| crystal | system | theory | remark | ΔE_rxn (electronic) [eV] | Gibbs free energy of reaction at 200 °C and 1 bar partial pressure of each gas [eV] | Gibbs free energy of reaction at 300 °C and 1 bar partial pressure of each gas [eV] | Gibbs free energy of reaction at 400 °C and 1 bar partial pressure of each gas [eV] |
|---|---|---|---|---|---|---|---|
| reaction Ni(dmap)2(g) + 2 SiH4(g) → Ni(s) + 2 SiH3OCH(CH2N(CH3)2)(CH3)(g) + H2(g) | dmap: 1-dimethylamino-2-propoxide | optB88-vdW//rev-vdW-DF2 | this method missed its lab check, putting depositions too far uphill | -2.09 | -2.29 | -2.34 | -2.40 |
| reaction Rh(C2H4)2(acac)(g) + 7/2 N2H4(g) → Rh(s) + 7 HCN(g) + 2 CO(g) + 11 H2(g) | acac: acetylacetonate | optB88-vdW//rev-vdW-DF2 | this method missed its lab check, putting depositions too far uphill | 10.51 | -2.64 | -4.77 | -6.92 |
| balanced reaction MoO2F2(g) + 3 CH3OH(g) ⟶ Mo(s) + 2 HF(g) + 2 H2O(g) + 3 HCHO(g) | - | optB88-vdW//rev-vdW-DF2 | this method missed its lab check, putting depositions too far uphill | 4.12 | 1.88 | 1.48 | 1.08 |
| reaction Ru(acac)2(CO)2(g) → Ru(s) + 6 CH2CO(g) + H2(g) | acac: acetylacetonate | RPBE//rev-vdW-DF2 | this method missed its lab check, putting depositions too far uphill | 7.24 | 1.68 | 0.70 | -0.28 |
| reaction Ni(iPr-amd)2(g) + 6 SiH2I2(g) → NiSi2(s) + 2 CH3CH(CH3)NC(CH3)NC(CH3)CH3(g) + 4 SiHI3(g) + 5 H2(g) | iPr-amd: N,N'-diisopropylacetamidinate | rev-vdW-DF2 | this method missed its lab check, putting depositions too far uphill | -0.70 | -3.52 | -4.01 | -4.52 |
| reaction Cu(hfac)(cod)(g) + 1/2 HCOOH(g) → Cu(s) + Hhfac(g) + cod(g) + 1/2 CO2(g) | Hhfac: hexafluoroacetylacetone (enol), cod: 1,5-cyclooctadiene, hfac: hexafluoroacetylacetonate | rev-vdW-DF2 | this method missed its lab check, putting depositions too far uphill | -0.01 | -0.84 | -1.00 | -1.16 |
| reaction 2 Ni(CH2CHCH2)Cp(g) + 7 Al(CH3)3(g) + 17/2 H2(g) → Ni2Al3(s) + 2 Al(CH2CHCH2)(CH3)2(g) + 2 AlCp(g) + 17 CH4(g) | - | rev-vdW-DF2 | this method missed its lab check, putting depositions too far uphill | -14.15 | -13.24 | -13.35 | -13.40 |
| the reaction 3 WO2Cl2(g) + 4 CO(g) → W(s) + 2 WOCl3(g) + 4 CO2(g) | - | rev-vdW-DF2 | this method missed its lab check, putting depositions too far uphill | -1.18 | -0.05 | 0.13 | 0.31 |
| the reaction Ir(hfac)(CO)2(g) + 5 HCOOH(g) → Ir(s) + 2 CO2(g) + 10 CO(g) + 5/2 H2(g) + 6 HF(g) | hfac: hexafluoroacetylacetonate | optB88-vdW//rev-vdW-DF2 | this method missed its lab check, putting depositions too far uphill | 6.92 | -4.56 | -6.66 | -8.76 |